Calculated properties

Q: What does DFT-r2SCAN give for an O vacancy filled by one H in amorphous InGaZnO4 (H attached to both Ga (1.90 Å) and In (1.97 Å), 2.48 Å from the closest O, charge state q = +1) (remark: a learned potential made the glass; this method's wavenumbers just missed their lab check)?
A: The ω_max of H (harmonic) is 1127 cm-1 and the Bader charge of the hydrogen atom is -0.47 e.